With r2SCAN meta-GGA, we obtain for Sr4LaIn5 [P4/mmm] an electrons per atom (filled shells, La 5d) of 2.2, a band centre from the Fermi level (filled shells, La 5d) of -1.82 eV, an electrons per atom (filled shells, La 4f) of 0.1, a band centre from the Fermi level (filled shells, La 4f) of -0.96 eV, an electrons per atom (filled shells, In 5s) of 1.5 and a band centre from the Fermi level (filled shells, In 5s) of -5.21 eV.

Calculations on Gd4SiCl6 [Pbam] with r2SCAN+rVV10 yield an electrons per atom (filled shells, Gd 5d) of 1.8, a band centre from the Fermi level (filled shells, Gd 5d) of -3.42 eV, an electrons per atom (filled shells, Gd 4f) of 7.1, a band centre from the Fermi level (filled shells, Gd 4f) of -6.02 eV, an electrons per atom (filled shells, Si 3p) of 3.1 and a band centre from the Fermi level (filled shells, Si 3p) of -2.04 eV.

Calculations on LiRhP [P4/nmm] with r2SCAN meta-GGA yield an electrons per atom (filled shells, Rh 4d) of 8.2, a band centre from the Fermi level (filled shells, Rh 4d) of -4.01 eV, an electrons per atom (filled shells, P 3p) of 3.8 and a band centre from the Fermi level (filled shells, P 3p) of -4.73 eV.

Calculations on Sc4AuIn3 [P4/mmm] with r2SCAN meta-GGA yield an electrons per atom (filled shells, In 5p) of 2.5 and a band centre from the Fermi level (filled shells, In 5p) of -2.55 eV.